Calculated properties

With r²SCAN, we obtain for monoclinic Au3CuAg2 [C2/m] a volume of 16.5 Å^3/atom.
Calculations on cubic SrCaAuSb [F-43m] with PET-OMAD-S (machine-learned potential) (remark: without LO-TO splitting) yield a highest phonon wavenumber at q = 0 (without LO–TO splitting) of 154 cm⁻¹.
Calculations on trigonal RaBi2O6 [P-31m] with GGA-PBEsol yield an electron band mass of 0.38 m0.
Calculations on hexagonal LiSrP [P-6m2] (+2.4% biaxial strain in the (11-20) plane, other dimensions held) with DFT-LDA yield a strain-induced change in total energy of 8.483 meV/atom and a mean in-plane stress σ∥ (positive = tensile) of 2.649 GPa.
With HSE12s, we obtain for monoclinic RbTlCuAuI4 [C2] (+1% uniaxial strain along [100]) a volume of 42.4 Å^3/atom.
Calculations on monoclinic Al2Si2O7 [C2/m] with PBEsol+D3 yield a calculated min. direct gap of 5.480 eV.
Calculations on tetragonal Cd2GeSiSb4 [I-4] with HSE yield an E_f of -0.02 eV atom⁻¹.
Calculations on trigonal AlWCN [P3m1] with GGA-PBEsol yield a directionally averaged resistivity–mean free path product of 23.14 10⁻¹⁶ Ω m², a (ρλ)_ab of 21.82 10⁻¹⁶ Ω m², a ρ0λ along c of 26.33 10⁻¹⁶ Ω m², a Voigt-Reuss-Hill Poisson ratio ν_VRH of 0.360, a longitudinal acoustic velocity (polycrystalline average) of 6.103 km/s and a transverse elastic wave velocity in the polycrystal of 2.854 km/s.
Calculations on tetragonal TiGeO4 [I-4m2] (+2.4% biaxial strain in the (001) plane, other dimensions held) with GGA-PBEsol (remark: doubtful) yield a direction-averaged hole mass mh (harmonic mean) of 1.799 m0.
With r²SCAN, we obtain for rhombohedral K2PbSe2O8 [R-3m] (-2.4% biaxial strain in the (11-20) plane) (remark: without LO-TO splitting) a highest phonon wavenumber at q = 0 (without LO–TO splitting) of 908 cm⁻¹.
With r²SCAN0, we obtain for rhombohedral SrZnAsI [R-3m] (on the lattice of CaZnAsI) a calculated E_gap of 2.37 eV.
With BLYP, we obtain for tetragonal Ti3Pt4 [I4/mmm] (+1.6% uniaxial strain along [100]) an electronic density of states near the Fermi level (within about 0.2 eV) of 0.788 states/eV per atom.